First-principles data

Task: estimate the optB86b-vdW on r²SCAN geometries result for vacancy-mediated migration of tungsten in TiC in Fm-3m (substitutional on the Ti site, paired with V_Ti) (remark: not checked against measurements; a lower, disordered structure isn't counted; a lower path may be missing; activation energies built on it missed their lab check).
Answer: migration energy for three-dimensional diffusion 5.24 eV and highest saddle-point energy for solute jumps, relative to the most stable solute–vacancy pair 5.20 eV

Task: estimate the r²SCAN+rVV10 result for a single Pt atom on free-standing graphene with a single C vacancy (biaxial tension, 4%) (remark: this method missed its lab check).
Answer: binding strength at the deepest site, measured from the isolated atom (positive if bound) 8.43 eV, energy at the penetration transition state, referenced to the free atom -6.98 eV, energy of the Pt atom at its global minimum site, bulk Pt as reference -2.32 eV, E_f of the penetration transition state (μ_Pt = bulk Pt) -0.87 eV, relative energy of the deepest site (zero: adatom on pristine sheet) -6.36 eV and relative energy of the pass-through transition state (zero: adatom on pristine sheet) -4.91 eV

Task: estimate the transition-state theory on PBEsol result for a single Mo adatom on Cu(100) with 0.25 ML Ti substituted into the top layer (remark: not checked against measurements; the search for paths was incomplete; the adatom is metastable, as it's lower once it enters or rearranges the surface; a saddle lies slightly off the traced path; the added element's arrangement is assumed; the prefactor is assumed, and may be tenfold off).
Answer: adatom-surface atom exchange rate per path at 25 °C 3.3e+09 s⁻¹, adatom-surface atom exchange rate per path at 100 °C 1.9e+10 s⁻¹, adatom-surface atom exchange rate per path at 250 °C 1.5e+11 s⁻¹ and adatom-surface atom exchange rate per path at 400 °C 4.9e+11 s⁻¹

Q: What does ωB97X-D3(BJ) give for gaseous GaH(OMe)⁺ (singlet, cation of: hydrido(methoxo)gallium)?
A: The r(Ga-H) (center to ligand) is 1.505 Å, the Ga–O distance is 1.674 Å and the bond angle ∠(H–Ga–O) is 172 deg.

Task: estimate the r2SCAN meta-GGA result for TiN in Fm-3m (stretched along [100] with all other stress components relaxed to a constant 8 GPa hydrostatic pressure, stress and strain in excess of their hydrostatic values).
Answer: lowest phonon frequency at 7.5% tensile strain (small-supercell wavevectors, translational modes excluded, negative if imaginary) 1.69 THz

Q: What does RPBE//rev-vdW-DF2 give for RhF6 (g) + 3 HCOOH (g) = Rh (s) + 3 CO2 (g) + 6 HF (g) (remark: this method missed its lab check, putting depositions too far uphill)?
A: The reaction energy (electronic) is -7.70 eV, the reaction free energy at 200 °C with each gas at 1 bar is -11.04 eV, the reaction free energy at 300 °C with each gas at 1 bar is -11.70 eV and the reaction free energy at 400 °C with each gas at 1 bar is -12.36 eV.

Q: What does r2SCAN meta-GGA give for Si on C's site next to interstitial F in 4H-SiC in P63mc (4H polytype, charge -1, on the C site with 4 Si at 1.88 to 1.90 Å) (remark: such values missed their lab check)?
A: The initial-state ΔEB(C 1s) w.r.t. perfect crystal (avg. of 2 atoms at r = 2.6 Å from defect center, lower-valued of 2 site types at this r) is -0.71 eV, the initial-state C 1s core-level binding energy shift relative to the pristine crystal, averaged over 2 atoms at 2.6 Å from the defect center (higher value of 2 inequivalent site types at that distance) is -0.63 eV, the C 1s EB(defective) − EB(pristine) in the initial-state picture for an atom 3.4 Å from the defect centre is -0.82 eV and the initial-state C 1s BE shift vs. the perfect crystal (avg. of 2 atoms, 4.0 Å from defect center) is -0.26 eV.

Q: What does HSE06-D3(BJ)//r²SCAN+rVV10 give for the reaction In* + F* + HCOOH(g) → In(HCOO)* + HF(g) at a top In atom (originally bonded to 3 O and 3 F) on fluorinated bixbyite In2O3(111), with 3.4 F per nm² (1.78 nm² cell) (remark: not checked against measurements; a state may be metastable)?
A: The ΔE_uptake of the ligand is -0.11 eV.

Q: What does a collision-limit estimate on CCSD(T)//PBE0-D3(BJ) give for the gas-phase reaction ZnHF → ZnF + H (remark: not checked against measurements)?
A: The log10 of the upper limit to the high-pressure-limit rate constant (s⁻¹) at 200 °C is -21.8, the log10 of the upper limit to the high-pressure-limit rate constant (s⁻¹) at 300 °C is -15.1 and the log10 of the upper limit to the high-pressure-limit rate constant (s⁻¹) at 400 °C is -10.4.

Q: What does r²SCAN ΔSCF give for a Zn atom (neighbours O at 1.87, 1.91, 1.98 and 2.04 Å; nearest metal Zn at 2.83 Å) in InGaZnO4 (amorphous) (no defects, quench #7) (remark: not checked against measurements; a learned potential made the glass)?
A: The Zn 2p BE shift vs. mean Zn BE of the defect-free film is -0.26 eV.

Q: What does PBEsol ΔSCF on r²SCAN geometries give for a pair made of carbon at a substitutional site and arsenic at a substitutional site (C_{Ge}–As_{Ge}) in diamond-cubic Ge in Fd-3m (at the measured lattice, charge -1, atom: Ge with 1 C at 1.95 Å and 3 Ge at 2.44 to 2.51 Å, 1.9 Å from the defect) (remark: such values missed their lab check; one k-point can split like atoms by about 0.3 eV)?
A: The Ge 2p core-level shift (CLS) referenced to the ideal bulk crystal is -0.09 eV.

Task: estimate the rev-vdW-DF2 result for NH2 overlayer on Ni(111) (cell cross-section 0.85 nm^2) (remark: not checked against measurements; lies above a mixture of thinner and denser layers in rev-vdW-DF2).
Answer: average formation energy per adsorbate at a coverage of 10.6 nm⁻², relative to gas-phase NH3 and H2 -0.02 eV

Q: What does r2SCAN meta-GGA give for an extra La atom in hydrogenated amorphous silicon carbide (SiC:H) with 42% H (charge +2, Fermi level at mid-gap, mean over cells' lowest sites) (remark: not checked against measurements; the glass is a bond-switching model; charge or spin leaves the guest in some cells)?
A: The formation energy with μ_La = E(bulk La) is 1.85 eV and the E_sol (ref. free La atom) is -2.08 eV.

Q: What does ωB97M-V//r²SCAN+rVV10 give for SiH3(NMe2) adsorbed on a free monolayer of MoS2, with one top S in 16 missing (undissociated, 0.72 molecules/nm²) (remark: not checked against measurements)?
A: The binding energy to the surface (negative if bound) is -0.56 eV.

Task: estimate the DFT (PBEsol) result for the band of the rock of NH2 bonded to Si (the highest in wavenumber of 3 such; one mode per cell) at the reacting site after the step N-H* + Hf(NEtMe)4 → N-Hf(NEtMe)3* + HNEtMe on β-Si3N4(0001) with NH2 and NH coverages of 6.0 and 6.0 nm⁻² (supercell cross-section 1.5 nm²) (remark: not checked against measurements; the product may have lower forms; rough, from few k-points).
Answer: IR intensity per cell summed over both in-plane directions 180 km/mol

Q: What does DD-RSH-CAM give for an interstitial fluorine atom (F_{i}) in polar orthorhombic ZrO2 (remark: a lower state may be missing; a further charge may be stable; this method missed its lab check)?
A: The minimum stable charge q_min is -1 e.

Task: estimate the HSE06 hybrid DFT result for chlorine at a substitutional site (Cl_{Si}) in diamond cubic Si in Fd-3m (charge +2, spin 1/2, about C2v symmetry, nucleus: Si with 4 Si at 2.35 to 2.36 Å, 3.89 Å from the atom with the most spin, mean of 2 alike) (remark: the isotropic part lacks core polarization).
Answer: ²⁹Si principal hyperfine coupling constant (smallest in magnitude) -7.83 MHz, ²⁹Si principal hyperfine coupling constant (intermediate in magnitude) -9.03 MHz and ²⁹Si HF tensor principal value Aii (largest in magnitude) -10.9 MHz

Q: What does rev-vdW-DF2 give for solid In(C7H13N2)(Me)2 (C7H13N2 has SMILES CN=C(C)C=C(C)[N-]C) (molecular crystal, space group P21212, hypothetical packing copied from the Al analogue) (remark: this method missed its lab check on differences between like compounds; the real compound may be bridged, and far less volatile; this functional's sublimation energies depend on the pseudopotentials)?
A: The E_sub (no ZPE or thermal corrections) is 100.5 kJ/mol, the sublimation enthalpy ΔH_sub at 298 K is 93.9 kJ/mol, the ΔE (crystal → unrelaxed gas-phase molecules) is 103.3 kJ/mol and the intramolecular energy change on going from the crystal conformation to the relaxed gas-phase conformation is -2.8 kJ/mol.

Task: estimate the r²SCAN + spin-orbit coupling + Boltzmann transport with a constant mean free path result for NiLaPO in P4/nmm (geometry optimized at the r²SCAN level) (remark: the same calculation in r2SCAN missed its lab check; a component's sign depends on the scattering that is assumed; so anisotropic that a polycrystal's value can lie far from the mean; numerically unsure, as it hardly conducts in one direction).
Answer: ordinary Hall effect (OHE) coefficient in a weak a-axis magnetic field at 295 K (negative for electrons) -0.121 ×10⁻¹⁰ m³/C, 295 K low-field ordinary Hall coefficient (B along c, electrons negative, holes positive) -0.949 ×10⁻¹⁰ m³/C and direction-averaged ordinary low-field Hall coefficient RH at 295 K (negative for electrons) -0.397 ×10⁻¹⁰ m³/C

Q: What does HSE06-D3(BJ)//r²SCAN+rVV10 give for the etch step *OH + *OH → *O + H2O(g) (H2O forming from OH and a neighbouring OH; once the site has reacted with 2 HF) on bare (110) surface of rutile TiO2 (1.15 nm^2 surface supercell) (remark: not checked against measurements; a better way to the gas may need less; sensitive to the slab's thickness; the initial surface may have a lower form)?
A: The Ea,overall (largest rise from any state to a later one, incl. desorption) is 2.14 eV.

Q: What does DFT (PBEsol) give for a single Ni adatom on the Ag(111) surface (remark: the same calculation in r2SCAN+rVV10 missed its lab check on barriers)?
A: The adatom migration barrier for hopping in the most favorable direction is 0.075 eV.

Task: estimate the r2SCAN meta-GGA result for a free-standing (111) slab, 3.03 nm thick, of AlIr in Pm-3m (35 atomic layers thick, Al-terminated top and bottom, current in the [10-1] direction at 300 K, site-projected within atomic spheres).
Answer: fraction of the ballistic conductance carried by surface states (more than 75% of their weight within 5 Å of the surface) 5 %

Task: estimate the PBEsol on HSE06 geometries result for an interstitial hydrogen atom (H_{i}) in zinc-blende GaP in F-43m (charge 0, spin 1/2, about C3v symmetry, nucleus: Ga with 4 P at 2.36 Å, 3.87 Å from the atom with the most spin, mean of 3 alike) (remark: this charge is never the stable one; the isotropic part lacks core polarization).
Answer: Fermi contact term for ⁶⁹Ga 61.9 MHz and dipolar hyperfine coupling T(⁶⁹Ga) (A∥ = A_iso + 2T) 3.33 MHz

Task: estimate the PBE0-D3(BJ)/SMD//B3LYP-D4 result for the aqueous-phase scission of the Si-O linkage by H3PO4 in the Si(CH3)2(OH)-OSiH3 cluster representing a low-κ SiCOH dielectric (1 M etchant, +3 explicit H2O, direct reaction, no adduct formed) (remark: this method missed its lab check).
Answer: Gibbs free energy barrier at 25 °C (largest rise from the reactants or any preceding minimum) 93.4 kJ/mol and log₁₀(k_TST/s⁻¹) per bond (25 °C, [etchant] = 1 M) -3.6

Q: What does DD-PBE0 on r²SCAN+rVV10 geometries give for anatase TiO2 with 2 Sc for Ti and 1 Mo for Ti in 8 formula units (lowest arrangement found, stress-free, space group Cm) (remark: not checked against measurements)?
A: The calculated energy band gap is 3.32 eV.

Q: What does r2SCAN meta-GGA give for an O atom (bonded to 2 In and 1 Ga; 2.73 Å from the defect) at interstitial H (charge -1; as H on metal; nearest metals Zn at 1.7 Å, Zn at 1.7 Å, In at 3.0 Å, In at 3.2 Å and Ga at 3.3 Å) in amorphous mixed oxide of indium, gallium and zinc in the atomic proportions 3:1:2 (remark: not checked against measurements; a learned potential made the glass; the structure isn't a minimum in HSE06; usually not the lowest form at this charge; includes a lasting rearrangement of the glass; without the cell's charged background, about 0.2 eV higher per unit of positive charge; with the core hole its sign may differ)?
A: The initial-state oxygen 1s core-electron binding energy minus its mean value in the film without defects is -0.35 eV and the initial-state oxygen 1s core-electron binding energy minus that of the same atom without the defect is -0.05 eV.

Q: What does r2SCAN meta-GGA give for an O atom (bonded to 1 Ga and 3 Zn at 1.86 to 2.10 Å) in amorphous In-Ga-Zn oxide (In:Ga:Zn = 1:1:4) (defect-free, quenched sample 2) (remark: such values missed their lab check; a learned potential made the glass; the sign means little, as η is near 1)?
A: The ¹⁷O quadrupolar coupling constant C_Q is -2.76 MHz and the quadrupolar asymmetry is 0.96.

Task: estimate the B2GP-PLYP-D3(BJ)//ωB97X-D3(BJ) result for the polar dissociation of an isolated HNO molecule to NH⁺ and O⁻ by electron impact (remark: not checked against measurements; a ground state's spin is unsure).
Answer: thermochemical threshold at 0 K 17.00 eV

Task: estimate the LC-ωPBE-D3(BJ)/SMD//B3LYP-D4 result for the H2O + Si(GeH3)(OSiH3)3 reaction yielding Si(OH)(OSiH3)3 + GeH4 in water (1 M in pure H2O, no dissociation, no explicit solvent waters) (remark: checked against only a few measurements).
Answer: G(products) − G(reactants) at 25 °C -100.6 kJ/mol

Task: estimate the r2SCAN meta-GGA result for heavily antimony-doped ZnO (P63mc, 6.25% of the zinc replaced, 2.6×10²¹ dopant atoms/cm³) (periodic array of neutral dopants, at the undoped r2SCAN lattice, site symmetry 1, no spin-orbit coupling) (remark: not checked against measurements; another form is close in energy, and other methods may prefer it).
Answer: electron–dopant scattering potential (rms matrix element × cell volume) for states 0.60 Å⁻¹ apart and 1.05 eV from the band edge 180 eV Å³

Task: estimate the r2SCAN meta-GGA result for a single H trapped at an O vacancy in amorphous Ga–Zn–O with an Ga:Zn cation ratio of 5:1 (charge: 0, H–Ga bonds: 1.71 Å and 1.84 Å, nearest O to H: 2.47 Å) (remark: a learned potential made the glass).
Answer: H Bader charge -0.44 e

Q: What does rev-vdW-DF2//r²SCAN+rVV10 give for (2,4-dimethylpentadienyl)(ethylcyclopentadienyl)ruthenium adsorbed on a full inhibitor layer of acetylacetone (enol) (bound by Hacac → C5H7O2* + ½ H2; 2.5 per nm²), less one molecule per cell, on bare Ru(0001) surface (simulation cell cross-section 1.57 nm²) (remark: not checked against measurements)?
A: The E_ads of the molecule (negative = bound) is -0.88 eV.